| Crystal | Space group | Functional | Remark | Formation energy per atom [eV atom⁻¹] |
|---|---|---|---|---|
| BaLaSi4 | P2/m, #10 | PET-OMAD-S (machine-learned potential) | - | -0.49 |
| Mg2PbTe4Zn | R3m, #160 | r2SCAN meta-GGA | doubtful: it includes the strain energy of another functional's geometry | -0.70 |
| SnMoS4 | P3m1 | r2SCAN meta-GGA | doubtful: it includes the strain energy of another functional's geometry | -0.52 |
| GeZr | Pnma, #62 | PET-MAD-S 1.6 (machine-learned potential) | - | -0.88 |